rhombohedral MnSiF₆ [R3̄, #148] by r2SCAN+U => bandgap pressure coefficient αP 28.6 meV/GPa, calculated band-gap deformation potential dE_g/d ln V -0.67 eV, calculated logarithmic volume derivative of the minimum direct bandgap -0.71 eV, d ln M/d ln V 0.00, bulk modulus 23.3 GPa